According to PBE, a neutral Hf vacancy (site 2 of 3) in Hf5ZrN6 in P-3m1 (36-atom cell) has an average outward relaxation of the first-neighbor shell around the defect of 0.078 Å and a maximum displacement of a host atom from its unrelaxed position of 0.080 Å.
According to PBE, neutral cobalt on the germanium site (next to 6 Co and 4 Ni) in Co<sub>2</sub>Ni<sub>2</sub>SiGe in #6 (24-atom cell) has an average outward relaxation of the first-neighbor shell around the defect of -0.017 Å and a maximum displacement of a host atom from its unrelaxed position of 0.107 Å.
At the PBEsol level, a neutral Y vacancy (3-fold site) in Y2Sc2Si3 in P-6m2 (28-atom cell) shows an average outward relaxation of the first-neighbor shell around the defect of -0.299 Å and a maximum displacement of a host atom from its unrelaxed position of 0.299 Å.
At the rev-vdW-DF2 level, a neutral vacancy on the oxygen sublattice (next to 4 Ge) in SnGeO<sub>2</sub> in #129 (32-atom cell) shows an average outward relaxation of the first-neighbor shell around the defect of -0.004 Å and a maximum displacement of a host atom from its unrelaxed position of 0.059 Å.
At the PBE level, a neutral Pb vacancy (site 3 of 3) in Pb3ZrTi2O9 in P4mm (30-atom cell) shows an average outward relaxation of the first-neighbor shell around the defect of 0.075 Å and a maximum displacement of a host atom from its unrelaxed position of 0.118 Å.
According to PBE, a neutral vacancy on the titanium sublattice in hafnium zirconium titanium nitride HfZrTiN<sub>3</sub> in #156 (24-atom cell) has an average outward relaxation of the first-neighbor shell around the defect of 0.093 Å and a maximum displacement of a host atom from its unrelaxed position of 0.100 Å.
At the PBEsol level, a neutral vacancy on the silicon sublattice (next to 3 Co, 1 Ni and 6 Si) in cobalt nickel silicide Co<sub>2</sub>NiSi<sub>6</sub> in #164 (36-atom cell) shows an average outward relaxation of the first-neighbor shell around the defect of -0.009 Å and a maximum displacement of a host atom from its unrelaxed position of 0.093 Å.
According to PBE, neutral aluminum on the molybdenum site in MoAl<sub>2</sub> intermetallic in #123 (36-atom cell) has an average outward relaxation of the first-neighbor shell around the defect of 0.026 Å and a maximum displacement of a host atom from its unrelaxed position of 0.089 Å.
According to PBEsol, a neutral Cd vacancy in CdZnTe2 in P-4m2 (32-atom cell) has an average outward relaxation of the first-neighbor shell around the defect of -0.290 Å and a maximum displacement of a host atom from its unrelaxed position of 0.297 Å.
At the LDA level, a neutral vacancy on the phosphorus sublattice (site 2 of 2) in Al<sub>4</sub>P<sub>3</sub>As in #38 (under -1.2% of biaxial strain in the (001) plane, 32-atom cell) shows an average outward relaxation of the first-neighbor shell around the defect of -0.142 Å and a maximum displacement of a host atom from its unrelaxed position of 0.433 Å.
At the rev-vdW-DF2 level, neutral sulfur on the selenium site in PbCdSSe in #160 (28-atom cell) shows an average outward relaxation of the first-neighbor shell around the defect of -0.070 Å and a maximum displacement of a host atom from its unrelaxed position of 0.075 Å.
At the PBE level, a neutral Hf vacancy (next to 3 C and 3 N) in Hf3CN2 in P-3m1 (under +0.8% of biaxial strain in the (0001) plane ({111} on the underlying cubic axes), 24-atom cell) shows an average outward relaxation of the first-neighbor shell around the defect of 0.100 Å and a maximum displacement of a host atom from its unrelaxed position of 0.127 Å.